Computed values

Compound; Space group; Functional; Electron effective mass m* [m0]
rhombohedral MnMoN2; R3m, No. 160; r²SCAN; 1.33
tetragonal Sr2PbSe3; I4/mmm, No. 139; r2SCAN+rVV10; 0.22
orthorhombic CdP2; -; r²SCAN; 0.66
cubic SbSeBr; F-43m, No. 216; r2SCAN+rVV10; 0.38